At the HSE06 on r2SCAN geometries level, a Ga atom (bonded to 4 O at 1.81 to 1.99 Å) in underdense amorphous InGaZnO4 of density 4.75 g/cm³ (melt-quench model no. 2, without defects) (remark: such values missed their lab check; a learned potential made the glass) shows a ⁷¹Ga quadrupole coupling C_Q (eQV_zz/h) of 27.9 MHz.